Relaxed structures from a DFT study of Al on Zr's site next to Y on Hf's site in HfZrO4 (Pc)

They can include metastable forms and reference structures, such as a clean host or a free molecule. Learned potentials proposed many of the starting structures, and made any amorphous part.

A periodic cell (AlHf23O96YZr23), relaxed in r2SCAN:
144
Lattice="-5.2808 -10.1022 5.078 -5.2348 5.0511 -10.1561 5.2962 -5.0511 -10.1561" pbc="T T T"
Zr -0.138 -1.222 -17.753
O -1.297 -4.788 -16.488
O -1.362 0.197 -16.486
O -0.666 -2.175 -15.919
Y -2.412 -6.244 -15.193
Hf 0.213 -3.928 -15.17
Hf -2.404 -1.174 -15.232
O -3.785 -0.175 -13.976
O -1.161 0.2 -13.962
O -3.833 -5.16 -13.886
O -1.055 -4.909 -13.772
O -4.326 -7.834 -13.493
O -4.536 -2.845 -13.423
O 0.747 -2.827 -13.408
O -1.904 -2.161 -13.421
O -1.503 -7.405 -13.301
Zr -2.794 -9.047 -12.656
Zr -5.361 -6.198 -12.688
Zr 2.503 -3.875 -12.7
Zr -2.738 -3.848 -12.668
Zr -0.118 -1.174 -12.693
Zr -2.751 1.177 -12.697
Al -0.319 -6.013 -12.327
O 1.14 -5.241 -11.512
O -4.009 -10.291 -11.42
O -1.37 -9.911 -11.389
O -4.016 -5.241 -11.362
O 3.855 -4.886 -11.404
O -4.009 -0.191 -11.416
O -1.385 0.193 -11.408
O -1.426 -4.871 -11.336
O -3.312 -7.915 -10.893
O -5.938 -7.247 -10.879
O -3.322 -2.843 -10.866
O -5.959 -2.199 -10.874
O -0.697 -2.191 -10.864
O -3.334 2.175 -10.869
O -0.676 -7.16 -10.799
O 1.938 -2.88 -10.838
Hf 2.805 -6.227 -10.168
Hf -2.428 -11.308 -10.13
Hf -5.065 -8.925 -10.148
Hf 0.183 -8.883 -10.141
Hf -2.461 -6.243 -10.093
Hf -5.056 -3.863 -10.135
Hf 0.194 -3.867 -10.144
Hf -2.427 -1.166 -10.148
Hf -5.054 1.168 -10.144
O -3.807 -10.278 -8.893
O -1.179 -9.903 -8.871
O 1.452 -5.226 -8.922
O -6.424 -4.88 -8.892
O 4.093 -4.857 -8.873
O -3.805 -0.175 -8.898
O -6.46 0.19 -8.896
O -1.168 0.197 -8.883
O -3.807 -5.226 -8.837
O -1.182 -4.84 -8.837
O -1.907 -12.278 -8.352
O -4.543 -7.927 -8.357
O 3.331 -7.218 -8.356
O -4.525 -2.863 -8.356
O -7.192 -2.182 -8.387
O -4.56 2.168 -8.357
O 0.715 -7.913 -8.337
O -7.188 -7.229 -8.347
O -1.928 -7.222 -8.303
O 0.736 -2.865 -8.335
O -1.916 -2.156 -8.322
Zr -0.126 -11.277 -7.612
Zr -2.765 -8.932 -7.596
Zr 2.499 -8.93 -7.592
Zr -5.403 -6.248 -7.618
Zr -0.145 -6.229 -7.602
Zr -8.044 -3.863 -7.622
Zr 2.508 -3.868 -7.623
Zr -2.77 -3.842 -7.579
Zr -5.406 -1.167 -7.624
Zr -0.131 -1.177 -7.607
Zr -2.776 1.188 -7.598
O 1.185 -10.228 -6.356
O 1.239 -5.23 -6.354
O -4.017 -0.207 -6.356
O -4.029 -10.29 -6.329
O -1.415 -9.924 -6.318
O -9.326 -5.314 -6.34
O -4.051 -5.251 -6.307
O -6.674 -4.907 -6.342
O -1.412 -4.856 -6.298
O -1.383 0.205 -6.333
O -5.977 -2.286 -5.966
O -8.649 -2.974 -5.871
O -0.708 -12.305 -5.794
O -3.344 -7.891 -5.784
O 1.919 -7.89 -5.784
O -5.989 -7.262 -5.796
O -0.732 -7.221 -5.765
O 1.934 -2.855 -5.791
O -0.707 -2.194 -5.789
O -3.358 2.209 -5.815
O -3.381 -2.862 -5.728
Hf -5.159 -3.893 -5.153
Hf 0.199 -13.997 -5.098
Hf -2.439 -11.293 -5.067
Hf -5.075 -8.927 -5.077
Hf 0.181 -8.907 -5.069
Hf -7.724 -6.258 -5.081
Hf 0.192 -3.875 -5.086
Hf -2.462 -1.155 -5.088
Hf -2.466 -6.198 -5.045
O -3.69 -0.037 -3.911
O -3.821 -10.28 -3.805
O -1.204 -9.895 -3.804
O -9.126 -5.272 -3.811
O -3.846 -5.008 -3.771
O -6.481 -4.875 -3.814
O -1.171 -4.86 -3.788
O -1.14 0.152 -3.801
O -1.87 -12.284 -3.263
O -4.551 -7.875 -3.297
O -7.206 -7.211 -3.251
O 0.67 -2.888 -3.264
O -5.307 -2.486 -3.261
O -2.074 -2.174 -3.252
O -1.969 -7.174 -3.239
Zr -2.777 -8.913 -2.537
Zr -5.415 -6.225 -2.515
Zr -0.127 -6.242 -2.534
Zr -0.166 -1.201 -2.536
Zr -2.674 -3.902 -2.436
O -4.032 -10.288 -1.263
O -1.404 -9.912 -1.263
O -4.039 -5.223 -1.247
O -1.389 -4.888 -1.235
O -3.364 -7.912 -0.733
O -5.985 -7.243 -0.722
O -3.389 -2.848 -0.745
O -0.775 -2.244 -0.744
Hf -2.451 -11.275 -0.004
Hf -5.091 -8.941 0.003
Hf -2.478 -6.25 0.015
O -3.825 -10.293 1.258
O -3.845 -5.227 1.269
O -4.581 -7.919 1.781

A periodic cell (AlHf23O96YZr23, charge -2), relaxed in r2SCAN:
144
Lattice="-5.2808 -10.1022 5.078 -5.2348 5.0511 -10.1561 5.2962 -5.0511 -10.1561" pbc="T T T"
Zr -0.106 -1.197 -17.753
O -1.381 -4.779 -16.46
O -1.363 0.206 -16.49
O -0.66 -2.174 -15.922
Hf -2.35 -6.206 -15.181
Hf 0.224 -3.918 -15.191
Hf -2.397 -1.178 -15.246
O -3.786 -0.19 -13.985
O -1.164 0.179 -13.963
O -3.77 -5.223 -13.944
O -1.047 -4.972 -13.899
O -4.526 -7.927 -13.404
O -1.829 -7.25 -13.372
O -4.534 -2.883 -13.405
O 0.739 -2.847 -13.415
O -1.899 -2.194 -13.441
Zr -2.745 -8.929 -12.679
Zr -5.374 -6.23 -12.684
Zr -2.71 -3.891 -12.683
Zr 2.513 -3.9 -12.705
Zr -0.119 -1.191 -12.694
Zr -2.745 1.177 -12.702
Al -0.291 -6.359 -12.46
O 1.155 -5.324 -11.542
O -4.024 -10.276 -11.398
O -1.397 -9.924 -11.365
O -4.017 -5.24 -11.404
O -1.39 -4.95 -11.427
O 3.866 -4.877 -11.41
O -4.01 -0.196 -11.436
O -1.382 0.175 -11.408
O -5.938 -7.231 -10.861
O -3.308 -2.877 -10.869
O -5.954 -2.176 -10.874
O -0.704 -2.239 -10.902
O -3.339 2.195 -10.896
O -3.328 -7.913 -10.845
O -0.702 -7.248 -10.833
O 1.934 -2.91 -10.846
Hf 2.816 -6.228 -10.168
Hf -5.066 -3.864 -10.156
Hf 0.191 -3.948 -10.225
Hf -2.422 -1.189 -10.155
Hf -5.07 1.166 -10.179
Hf -2.446 -11.294 -10.134
Hf -5.064 -8.921 -10.142
Hf 0.174 -8.925 -10.126
Hf -2.454 -6.231 -10.134
O -3.812 -10.278 -8.873
O -1.188 -9.91 -8.852
O 1.429 -5.255 -8.936
O -3.826 -5.227 -8.887
O -6.425 -4.856 -8.878
O -1.19 -4.863 -8.898
O 4.069 -4.861 -8.886
O -3.81 -0.179 -8.928
O -6.467 0.213 -8.895
O -1.164 0.159 -8.892
O -7.168 -7.239 -8.354
O -4.547 -2.859 -8.364
O 0.716 -2.9 -8.364
O -7.197 -2.172 -8.399
O -4.567 2.172 -8.373
O -1.916 -12.278 -8.333
O -4.556 -7.932 -8.312
O 0.68 -7.945 -8.29
O -1.938 -7.216 -8.314
O 3.323 -7.192 -8.307
O -1.905 -2.171 -8.35
Zr -0.131 -11.283 -7.597
Zr -2.772 -8.917 -7.583
Zr 2.482 -8.91 -7.606
Zr -5.392 -6.213 -7.578
Zr -0.155 -6.228 -7.611
Zr -2.781 -3.858 -7.596
Zr 2.487 -3.877 -7.636
Zr -8.012 -3.843 -7.582
Zr -5.425 -1.166 -7.638
Zr -0.115 -1.208 -7.617
Zr -2.786 1.164 -7.612
O 1.247 -5.239 -6.361
O -4.051 -0.174 -6.383
O -4.031 -10.315 -6.318
O 1.234 -10.286 -6.308
O -1.403 -9.928 -6.312
O -3.966 -5.292 -6.34
O -9.319 -5.224 -6.314
O -6.724 -4.936 -6.345
O -1.372 -4.847 -6.339
O -1.381 0.202 -6.336
O -6.057 -2.105 -5.933
O -0.714 -12.306 -5.778
O 1.911 -7.895 -5.779
O -5.974 -7.263 -5.771
O -0.72 -7.234 -5.779
O 1.951 -2.861 -5.803
O -3.274 -2.798 -5.846
O -0.645 -2.181 -5.796
O -3.353 2.225 -5.84
O -3.328 -7.933 -5.745
O -8.595 -2.857 -5.736
Hf 0.188 -13.981 -5.062
Hf -2.452 -11.307 -5.071
Hf -5.077 -8.932 -5.062
Hf 0.188 -8.912 -5.062
Hf -7.725 -6.241 -5.052
Hf -2.465 -6.186 -5.061
Hf 0.195 -3.881 -5.085
Hf -2.412 -1.158 -5.083
Y -5.123 -3.776 -4.973
O -3.648 -0.016 -3.953
O -3.815 -10.301 -3.8
O -1.185 -9.927 -3.804
O -9.122 -5.251 -3.795
O -1.185 -4.863 -3.829
O -1.099 0.179 -3.793
O -3.807 -5.223 -3.72
O -6.539 -4.939 -3.724
O -1.929 -12.275 -3.251
O -7.194 -7.278 -3.266
O -1.934 -7.229 -3.258
O 0.72 -2.883 -3.277
O -1.892 -2.159 -3.275
O -4.572 -7.943 -3.249
O -4.545 -2.668 -3.029
Zr -0.162 -6.225 -2.553
Zr -2.779 -8.919 -2.535
Zr -5.424 -6.245 -2.505
Zr -2.858 -3.769 -2.492
Zr -0.123 -1.188 -2.529
O -1.416 -4.849 -1.271
O -4.028 -10.29 -1.247
O -1.407 -9.908 -1.25
O -4.075 -5.231 -1.214
O -3.353 -7.894 -0.728
O -5.985 -7.247 -0.682
O -0.733 -2.196 -0.713
O -3.325 -2.912 -0.578
Hf -2.448 -11.279 0.011
Hf -5.07 -8.928 0.012
Hf -2.473 -6.2 -0.018
O -3.792 -10.277 1.287
O -3.854 -5.25 1.294
O -4.573 -7.927 1.839
